Calculated properties

rev-vdW-DF2 run on Cu(111) (clean surface), ordered monolayer of the phosphonic acid C11H23O3P (R-PO(OH)2 → RPO3H* + ½ H2, R = undec-10-enyl), Γ = 5.21 molecules nm⁻², 2/cell (remark: this kind of calculation missed its lab check) finished: monolayer thickness (from the uncoated surface's top atom to the molecules', not counting H) = 15.3 Å
HISS run on α-quartz SiO2 (space group P3221), vacancy of O, net spin 0 μB at charge +2 and 1 μB at charge +1 (remark: one charge is never the lowest (negative U); one vibration describes it poorly; such values missed their lab check) finished: Huang Rhys factor (charge +2, from the geometry of charge +1) = 69, effective phonon energy (charge +2, along the +2/+1 configuration coordinate) = 31 meV, Huang Rhys factor (charge +1, from the geometry of charge +2) = 65, effective phonon energy (charge +1, along the +2/+1 configuration coordinate) = 44 meV, emission width at 0 K (hole capture at charge +1) = 0.74 eV
HSE06 run on beta-Ga2O3 (space group C2/m), N on O's site next to interstitial H, charge +1, spin 1/2, on the O site with 3 Ga at a mean 1.87 Å, about C1 symmetry, nucleus: O with 3 Ga at 1.84 to 1.94 Å, 2.95 Å from the atom with the most spin (remark: this charge is never the stable one) finished: isotropic ¹⁷O hyperfine coupling a = -4.68 MHz, axial ¹⁷O hyperfine coupling b (A∥ = a + 2b) = -4.29 MHz, quadrupole coupling eQVzz/h of ¹⁷O = 6.27 MHz, field-gradient asymmetry η = 0.06, net spin on the atom (in its Voronoi cell) = 0.024 electrons, net s spin on the atom (in its PAW sphere) = 0.001 electrons
PBEsol on r²SCAN geometries run on tetragonal CuAl2 (space group I4/mcm, #140), molybdenum diffusion via vacancies, substituting for Al, as a complex with a vacant Al site (remark: not checked against measurements) finished: solute-vacancy binding energy (positive if they attract) = 0.44 eV